Simulation summary

polar Pca2₁ phase of HfO2 with 12.5 cat.% Sc and compensating vacancies on 3.12% of O sites, (111) epitaxial film, biaxial strain of -2%, alloy modelled by one Hf28Sc4O62 SQS, spatially uniform switching where the spacer layers turn polar and the polar layers turn into spacers | r2SCAN+rVV10 (remark: this method missed its lab check; real films switch at far lower fields) | intrinsic coercive field from the path's steepest slope (forward) 16.1 MV/cm | intrinsic coercive field from the path's steepest slope (backward) 7.9 MV/cm
zinc and molybdenum co-doped tetragonal-phase ZrO2 (P42/nmc), at 6.25% and 6.25% of cation sites, respectively, cell and ions relaxed to zero stress, single Zr28Zn2Mo2O64 SQS cell | DFT-LDA (remark: not checked against measurements; the tetragonal cell is distorted, and is tetragonal only on average; the cell is held, and may deform if free) | mean optical permittivity 5.67
TS2 for Si–N bond cleavage of Si(NHSiH3)2(NH2)–NHSiH3 by HF2⁻/NH4⁺ in water, a cluster model of Si₃N₄, 3 further explicit waters, etchant at 1 mol/L, its parts already together, associative path; at this point: H transfer | B3LYP-D4/C-PCM | Si-N distance (bond to the leaving group) 1.818 Å | magnitude of the imaginary frequency 890 cm-1
amorphous In-Ga-Zn oxide (In:Ga:Zn = 1:3:6), O atom (of a hydroxyl; neighbours Zn at 2.05 Å (which has 4 O), Zn at 2.06 Å (4 O), Zn at 2.09 Å (4 O); H at 1.005 Å; 1.0 Å from the defect) at interstitial H (charge +1; as a hydroxyl; nearest metals Zn at 2.3 Å, Zn at 2.4 Å, Zn at 2.8 Å, Zn at 2.9 Å and In at 2.9 Å) | HSE06 ΔSCF on r2SCAN geometries (remark: a learned potential made the glass; without the cell's charged background, about 0.2 eV higher per unit of positive charge) | core-level O 1s binding-energy shift (relative to its element's mean in the defect-free film) 1.38 eV
a Ga vacancy near the interface of Al2O3 on GaN(0001), 3.4 Å into the GaN from interface 1, the Ga face, (0001), of GaN against Al2O3 | TASK (remark: one site in one model; one charge is only metastable; the defect moves or rebonds away from this site; includes a wider rearrangement of the stack; the same calculation in HSE06 missed its lab check) | transition level above valence band of GaN (+4/+3) -0.14 eV
Ir in Fm-3m, Sb randomly substituted for Ir, concentration of 2.9 per 100 host sites | GGA-PBEsol | density 22.2 g/cm³ | volume change from the perfect crystal with as many sites (uncertain by 0.5 points or more) 1.1 %
XeF2 on amorphous HfO2 bearing 6.7 nm⁻² F, molecularly adsorbed at 0.84 per nm² | ωB97M-V//r2SCAN+rVV10 (remark: not checked against measurements; one small patch, and a learned potential made the glass; the surface is metastable, as it has a lower form; at best metastable, as a reacted form is lower in r2SCAN+rVV10) | adsorption energy (negative if bound) -1.15 eV
α-cristobalite SiO2(101) with 4.9 single silanols per nm², band of the O-H stretch of OH bonded to Si (one mode per cell) at the reacting site before the step O-SiMe3* + Sn(NMe2)4 → O-Sn(NMe2)3* + SiMe3(NMe2) (earlier: SiMe3(NMe2) binds at O-H and loses NMe2 as HNMe2), 1.6 nm² cell | rev-vdW-DF2 (remark: not checked against measurements) | infrared intensity (per cell, field normal to the surface) 27 km/mol
hydrolytic ring opening of the silicon nitride model cluster Si(NH2)2NH(SiH2NH) at the Si–N bond of Si(NH2)2-NH with H3PO4 assistance in aqueous solution, 3 extra explicit H2O, [etchant] = 1 M, associative pathway | ωB97M-V/SMD//B3LYP-D4 (remark: this method missed its lab check) | electronic energy of the first intermediate relative to the separated reactants (adduct) -77.9 kJ/mol | electronic energy of the second transition state relative to the separated reactants (H transfer) -78.4 kJ/mol | electronic energy of the second intermediate relative to the separated reactants (adduct) -101.8 kJ/mol | electronic energy of the third transition state relative to the separated reactants (H transfer) -97.0 kJ/mol
adsorbate-free Ru(0001), band of the skeletal bend at C bonded to Ni, O and Ru (mixed with the skeletal bend at Ni bonded to three C and three Ru; the lower in wavenumber of 2 such; one mode per cell) at the reacting site after the step Ni(CO)4 → Ni(CO)3* + CO*, cell area 1.0 nm² | r2SCAN+rVV10 (remark: not checked against measurements; the product may have lower forms) | infrared intensity (per cell, field normal to the surface) 0.0 km/mol
complex of Ga(C2H5)3 with atomic oxygen that precedes the gas-phase abstraction yielding Ga(CH3CH)(C2H5)2 and OH, spin multiplicity 3 | r2SCAN-D4//ωB97X-D3(BJ) (remark: not checked against measurements) | enthalpy at 298 K relative to the separated reactants -189.8 kJ/mol
clean (110) facet of GaP, etch step *Ga + *PH2 + HF(g) → *Ga-F + PH3(g) (HF turning PH2 into PH3; once the site has reacted with 2 HF), 1.25 nm² surface cell | rev-vdW-DF2//r2SCAN+rVV10 (remark: not checked against measurements; a better way to the gas may need less; includes a rearrangement after desorption) | desorption energy of the gaseous product 0.92 eV
the reaction Si3H8* → SiH3SiH2* + SiH3* on Si-terminated tetragonal MoSi2(112) precovered with 8.1 Cl per nm², 1.24 nm² cell | rev-vdW-DF2 (remark: not checked against measurements; the surface itself rearranges; the layer rearranges into a higher form than its reference, and a lower one may exist; the layer has a lower arrangement that the search missed; may include a further rebuilding of the surface) | reaction energy (each species adsorbed separately) 0.81 eV
Ge, defect pair of C on a lattice site and S on a lattice site, at the measured lattice, charge +1, C3v symmetry, atom: the defect's C, with 3 Ge as neighbours | r²SCAN | single-atom (Einstein) wavenumber (stiffest axis, with all other atoms held) 599 cm-1 | single-atom (Einstein) wavenumber (middle axis, with all other atoms held) 599 cm-1 | single-atom (Einstein) wavenumber (softest axis, with all other atoms held) 311 cm-1
Ti(OiPr)4 adsorbed on hydroxylated bixbyite In2O3(111), with 3.4 bridging OH per nm², molecularly adsorbed at 0.56 per nm² | r2SCAN+rVV10 | deformation energy of the surface 0.51 eV | deformation energy of the adsorbate 0.92 eV | interaction energy of the deformed adsorbate and surface -3.99 eV | nonlocal dispersion term of the adsorption energy -1.09 eV
gaseous FeBr(CO)3, name: bromotricarbonyliron | binary-encounter-Bethe (BEB) theory on G0W0 levels//ωB97X-D3(BJ) (remark: not checked against measurements; a ground state's spin is unsure) | peak total electron-impact ionization cross section 16.7 Å² | electron energy at the peak of the ionization cross section 90 eV